Simulation summary

1. Co3Ru3Ta2 in Pmm2, no. 25, iron replacing cobalt (site 1 of 2), 1 in 12: r2SCAN spin polarization near EF -37.53 %, maximum local spin moment 2.568 μB
2. TaCo6Ga in P4/mmm: PBEsol (remark: doubtful) spin polarization near EF -50.88 %
3. LaNiO3 in R-3c, no. 167, vanadium replacing nickel, 12.5% V: r2SCAN spin polarization near EF 90.85 %, net μ_spin per cell 9 μB, maximum local spin moment 1.390 μB
4. Sr3TiFe2O9 in P-3m1, neutral O vacancy (next to 1 Fe and 1 Ti), 45-atom cell: r2SCAN (remark: doubtful) spin polarization near EF -10.17 %
5. Co2Nb in Fd-3m, no. 227, iron replacing niobium, 1 in 8: r2SCAN spin polarization near EF -13.33 %, maximum local spin moment 2.977 μB
6. MnPt2Zn8 (010) in Immm, no. 71, 10.5 Å film: SOGGA (remark: not the ground state; doubtful) spin polarization near EF -15.79 %
7. Ni in Fm-3m, no. 225, substitutional vanadium, 1 in 27: LDA spin polarization near EF -43.01 %, maximum local spin moment 0.559 μB
8. Sr2TiRuO6 in Fm-3m, Ba substituting for Sr, 1 in 8: r2SCAN+rVV10 spin polarization near EF -98.33 %, net μ_spin per cell 8 μB, maximum local spin moment 1.243 μB
9. AgPtY2 in P4/mmm, no. 123, iron replacing platinum, 1 in 8: r2SCAN spin polarization near EF -9.94 %
10. F6MoSr in Fm-3m, no. 225: r2SCAN spin polarization near EF 100 %, maximum local spin moment 1.301 μB
11. Ag2Cu5Ni in R3m, no. 160, cadmium replacing silver (next to 6 Ag and 6 Cu), 25% Cd: PBEsol (remark: doubtful) spin polarization near EF -5.77 %, net μ_spin per cell 0.181 μB, maximum local spin moment 0.111 μB
12. AlCoY2 (110) in P4/mmm, no. 123, 4.8 Å film: WC (remark: doubtful) spin polarization near EF -26.84 %
13. Al2CeIn6Pd2 in C2/m, no. 12: PBEsol spin polarization near EF 51.96 %, maximum local spin moment 0.836 μB, enthalpy of mixing ΔH_mix from the C2/m end members CePd2Al8 and CePd2In8 19.50 meV per atom
14. Al5CoNi2Ru2 in P4/mmm, no. 123: PBEsol spin polarization near EF 6.03 %, G_Hill 105.7 GPa, E_Hill 267.9 GPa, elastic stiffness c11 285.1 GPa, elastic stiffness c12 152.5 GPa, elastic stiffness c13 129.0 GPa
15. Co3Fe5Pd2 (110) in P4/mmm, no. 123, 7.7 Å film: r2SCAN (remark: doubtful) spin polarization near EF -43.98 %
16. CoMn2Si in I4/mmm, no. 139, neutral cobalt vacancy defect, 32-atom cell: r2SCAN spin polarization near EF -3.99 %, maximum local spin moment 3.095 μB